Calculated properties

Within r2SCAN+rVV10, monoclinic (P21/c) Hf0.5Zr0.5O2 with Ba on 3.12% of the cation sites and compensating vacancies on 1.56% of the O sites (clamped to the polar phase's (111) plane at +1% biaxial strain, in its own lowest orientation, one quasi-random Zr16Hf15BaO63 cell) is found to have a calculated density of 8.201 g/cc and an effective polar vibrational mode frequency of 335 cm^-1. wurtzite GaN with Mg on 25% of the cation sites and Ti on 25% of the cation sites (stress-free, one quasi-random Ga24Mg12Ti12N48 cell) was studied in r2SCAN+rVV10, where its calculated density equals 4.683 g/cc, its effective frequency of polar phonons polarised perpendicular to c equals 550 cm^-1 and its c-axis effective polar phonon wavenumber equals 502 cm^-1. Within r2SCAN+rVV10, P21/c HfO₂ with 3.12% of the cations replaced by Sr, charge-balanced by O vacancies at 1.56% site concentration (coherent with the (001) plane of the polar phase at +3% biaxial strain, in its own most stable orientation, one SQS supercell (Hf₃₁SrO₆₃)) is found to have a calculated density of 9.811 g/cc and an effective polar vibrational mode frequency of 330 cm^-1. Within DFT (PBEsol), site-exchange disorder in WAl₅ (P6₃22, hexagonal) (degree of long-range order η = -0.01, 1 for perfect order, 0 for a random alloy) (remark: a cell changed shape, which a film might not allow) is found to have a theoretical density of 5.68 g/cc and a ΔV/V0 vs. the defect-free crystal with equal site count (uncertainty ≥ 0.5 percentage points) of 2.8 %. tetragonal (P42/nmc) ZrO2 with N on 3.12% of the anion sites and compensating vacancies on 1.56% of the O sites (clamped to the polar phase's (001) plane at +2% biaxial strain, in its own lowest orientation, Zr32O61N2 cell) was studied in r2SCAN+rVV10 (remark: the tetragonal cell is distorted, and is tetragonal only on average), where its calculated density equals 5.769 g/cc and its effective polar vibrational mode frequency equals 352 cm^-1. tetragonal (P42/nmc) Hf0.5Zr0.5O2 with Gd on 12.5% of the cation sites and compensating vacancies on 3.12% of the O sites (clamped to the polar phase's (001) plane at 0% biaxial strain, in its own lowest orientation, one quasi-random Hf14Zr14Gd4O62 cell) was studied in r2SCAN+rVV10 (remark: the tetragonal cell is distorted, and is tetragonal only on average), where its calculated density equals 8.192 g/cc and its effective polar vibrational mode frequency equals 245 cm^-1. Within r2SCAN+rVV10, Hf₀.₅Zr₀.₅O₂:Gd (Pca2₁, 6.25% cation-site substitution, 1.56% of O sites vacant for charge balance) ((111)-oriented film at -1% biaxial strain, single Hf₁₅Zr₁₅Gd₂O₆₃ special quasirandom structure) is found to have a calculated density of 8.293 g/cc and an effective polar vibrational mode frequency of 308 cm^-1. wurtzite Al₀.₇₅Sc₀.₂₅N in which Zn replaces 8.33% of the cations and O replaces 8.33% of the anions (zero stress, one Al₃₂Sc₁₂Zn₄N₄₄O₄ special quasirandom structure (SQS)) was studied in r2SCAN+rVV10, where its calculated density equals 3.586 g/cc, its effective frequency of polar phonons polarised perpendicular to c equals 599 cm^-1 and its c-axis effective polar phonon wavenumber equals 480 cm^-1. Within DFT (PBEsol), Al₃Hf (amorphous) (melt-and-quench method) (remark: a learned potential made the glass) is found to have a mass per unit volume of 6.14 g/cc and a volume change from the I4/mmm crystal with as many atoms (uncertain by 0.5 points or more) of 3.6 %. tetragonal (P42/nmc) HfO2 with Cr on 18.8% of the cation sites and compensating vacancies on 4.69% of the O sites (stress-free, one quasi-random Hf26Cr6O61 cell) was studied in r2SCAN+rVV10 (remark: the tetragonal cell is distorted, and is tetragonal only on average), where its calculated density equals 9.602 g/cc and its effective polar vibrational mode frequency equals 282 cm^-1. ZrO₂:Mn (Pca2₁, 3.12% cation-site substitution, 1.56% of O sites vacant for charge balance) (zero stress, one Zr₃₁MnO₆₃ special quasirandom structure (SQS)) was studied in r2SCAN+rVV10, where its calculated density equals 5.952 g/cc and its effective polar vibrational mode frequency equals 304 cm^-1. Ga/Y co-substituted wurtzite AlN with cation-site fractions of 8.33% Ga and 8.33% Y (zero stress, one Al₄₀Ga₄Y₄N₄₈ special quasirandom structure (SQS)) was studied in r2SCAN+rVV10, where its calculated density equals 3.760 g/cc, its effective frequency of polar phonons polarised perpendicular to c equals 625 cm^-1 and its c-axis effective polar phonon wavenumber equals 569 cm^-1. Within r2SCAN+rVV10, Sn-substituted HfO₂ with the tetragonal P42/nmc structure and an Sn cation fraction of 6.25% (coherent with the (001) plane of the polar phase at -2% biaxial strain, in its own most stable orientation, one SQS supercell (Hf₃₀Sn₂O₆₄)) (remark: the tetragonal cell is distorted, and is tetragonal only on average) is found to have a calculated density of 10.381 g/cc and an effective polar vibrational mode frequency of 245 cm^-1. polar orthorhombic (Pca21) HfO2 with Al on 6.25% of the cation sites, Sc on 6.25% of the cation sites and compensating vacancies on 3.12% of the O sites (stress-free, one quasi-random Hf28Al2Sc2O62 cell) was studied in r2SCAN+rVV10, where its calculated density equals 9.706 g/cc and its effective polar vibrational mode frequency equals 241 cm^-1. solid Ga2(OSiMe3)2H4 (hypothetical C2/c molecular crystal with 2 formula units in the primitive cell, packing taken from the Al analog) was studied in rev-vdW-DF2, where its crystal density equals 1.524 g/cc and its unit cell dimension along the unique axis equals 6.729 angstrom. tetragonal (P42/nmc) ZrO2 with Ti on 6.25% of the cation sites (clamped to the polar phase's (111) plane at -3% biaxial strain, in its own lowest orientation, one quasi-random Zr30Ti2O64 cell) was studied in r2SCAN+rVV10 (remark: the tetragonal cell is distorted, and is tetragonal only on average), where its calculated density equals 5.879 g/cc and its effective polar vibrational mode frequency equals 258 cm^-1. Sc randomly substituted for Al in scandium trialuminide (Pm-3m, cubic) (8% of Al sites, equivalent to 5.8 per 100 total lattice sites) was studied in DFT (PBEsol), where its theoretical density equals 3.08 g/cc and its ΔV/V0 vs. the defect-free crystal with equal site count (uncertainty ≥ 0.5 percentage points) equals 3.4 %. Carbon atoms inserted at random interstitial positions in titanium (P6₃/mmc, hexagonal) (defect-to-lattice-site ratio 3.1:100) was studied in DFT (PBEsol), where its theoretical density equals 4.73 g/cc and its ΔV/V0 vs. the defect-free crystal with equal site count (uncertainty ≥ 0.5 percentage points) equals 1.3 %.